| Crystal | Case | Theory | Remark | Core-level Mo 3d5/2 binding energy (from the Fermi level, calibrated to one measured line) [eV] | Core-level Mo 3d5/2 binding-energy shift (relative to the substrate's own line) [eV] |
|---|---|---|---|---|---|
| Mo(110), with half a layer of O in threefold hollows (2×1) | surface Mo atom (bonded to 2 O and 10 Mo, and to Cl of the adsorbate; 1.1 Å below the adsorbate-free surface's top heavy atom; one of 2 alike) beside reacted Si2Cl6 (split into Cl4Si2 (on O) and 2 × Cl (on Mo)), coverage 0.89 per nm² | RPBE ΔSCF on r2SCAN+rVV10 geometries | its lab check passed, but had no case like this; other products may be lower | 228.27 | 0.37 |